formula	system	theory	remark	nuclear quadrupole coupling constant C_Q of ⁶⁷Zn [MHz]	quadrupole asymmetry parameter η
amorphous indium-zinc oxide (1:5 In:Zn)	Zn atom (neighbours O at 1.84, 1.87 and 1.92 Å; nearest metal Zn at 2.89 Å; 2.66 Å from the defect) at an O vacancy (charge +2; the missing O was bonded to 3 In and 2 Zn; nearest metals In at 2.5 Å, In at 2.5 Å, Zn at 2.5 Å, In at 2.6 Å and Zn at 2.7 Å)	LAK on r2SCAN geometries	such values missed their lab check; a learned potential made the glass	59.7	0.30
amorphous In-Zn oxide (In:Zn = 1:1)	Zn atom (bonded to 5 O at 2.04 to 2.15 Å), defect-free, quenched sample 3	r2SCAN meta-GGA	such values missed their lab check; a learned potential made the glass	15.1	0.17